titanium molybdenum aluminum carbide TiMo2AlC2 (space group P63/mmc, hexagonal) by DFT-PBEsol -> formation enthalpy -0.53 eV atom⁻¹
nickel manganese oxide Ni3MnO4 (space group R-3m, rhombohedral) by r2SCAN+U -> formation enthalpy -1.41 eV atom⁻¹
Sr2(BH4)I3 (space group Pm, monoclinic) by DFT (LDA) -> formation enthalpy -1.01 eV atom⁻¹
GeWO4 (space group C2/c, monoclinic) by r2SCAN+D4 -> formation enthalpy -1.95 eV atom⁻¹
ZnGa2GeO6 (space group R3, rhombohedral) by DFT (r2SCAN) -> formation enthalpy -1.90 eV atom⁻¹
CaMgZn2Si2 (space group P-6m2) by DFT (r2SCAN) -> formation enthalpy -0.25 eV atom⁻¹
rock-salt YP (space group Fm-3m) by DFT (r2SCAN) -> formation enthalpy -1.88 eV atom⁻¹ [measured: formation enthalpy -1.6 eV/atom (NaCl type)]
SnGeS2 (space group Pmn21, orthorhombic) by optB86b-vdW -> formation enthalpy -0.43 eV atom⁻¹
sodium lanthanum tin sulfide Na3La3Sn2S8 (space group R3m, rhombohedral) by DFT (r2SCAN) -> formation enthalpy -1.71 eV atom⁻¹
Ba3Cd (space group Cmcm) by DFT (r2SCAN) -> formation enthalpy -0.18 eV atom⁻¹
manganese zirconium iodide MnZr6I12 (space group R-3, rhombohedral) by r2SCAN+rVV10 -> formation enthalpy -1.01 eV atom⁻¹
ScCuBe4 (space group Cmmm) by DFT (r2SCAN) -> formation enthalpy -0.22 eV atom⁻¹
BeP2O6 (space group P43212, tetragonal) by r2SCAN+rVV10 -> formation enthalpy -2.52 eV atom⁻¹
ZnBr3Cl (space group C2/c, monoclinic) by r2SCAN+rVV10 -> formation enthalpy -0.69 eV atom⁻¹
silver tantalum sulfide AgTaS3 (space group Cmcm, orthorhombic) by hybrid DFT (HSE06) -> formation enthalpy -0.79 eV atom⁻¹
NbOCl2 (space group Fddd) by r2SCAN+rVV10 -> formation enthalpy -2.11 eV atom⁻¹ [measured: NbOCl2 (C2): formation enthalpy -185.1 kcal/mol (298 K)]